## clean (001) surface of silicon with 2×1 periodicity, reaction SiH2Cl2(g) → SiHCl2* + H* (dissociative adsorption) at the two atoms of one dimer (bare Si and bare Si), 2.36 nm² cell
RPBE//r2SCAN+rVV10 results
remark: not checked against measurements
adsorption energy before reaction, E(adsorbed) − E(separated): 0.27 eV

## α-cristobalite SiO2(101) with 4.9 single silanols per nm², reaction O-Sn(OMe)3* + H2O → O-Sn(OH)(OMe)2* + MeOH (co-reactant's ligand exchange; following O-H* + Sn(OMe)4 → O-Sn(OMe)3* + MeOH; the grafted Sn is bonded to one O and one OH of the surface), 1.63 nm² cell
rev-vdW-DF2//r2SCAN+rVV10 results
remark: not checked against measurements
E(pre-reaction complex) − E(surface) − E(gas-phase reactant): -0.89 eV
E(separated products) − E(separated reactants): 0.09 eV
E_rxn at the preferred site among those considered (non-interacting reactants to non-interacting products): 0.01 eV
reaction energy from isolated reactants to adsorbed products (before desorption): -0.81 eV
desorption energy E_des of the gaseous product: 0.90 eV